{"compound": "amorphous InGaZnO4 of low density (5.53 g/cm³)", "system": "H atom (of a hydroxyl; nearest O at 0.968 and 2.24 Å; its O has Zn at 2.05 Å (which has 4 O), In at 2.16 Å (6 O), In at 2.57 Å (6 O)) at interstitial H (charge +1; as a hydroxyl; nearest metals Zn at 2.4 Å, In at 2.6 Å, In at 2.7 Å, Ga at 2.9 Å and In at 3.4 Å)", "method": "LAK on r2SCAN geometries", "remark": "such values missed their lab check, which had only other elements; a learned potential made the glass; includes a lasting rearrangement of the glass", "²H QCC (C_Q) [MHz]": 0.297, "asymmetry parameter of the nuclear quadrupole interaction": 0.01}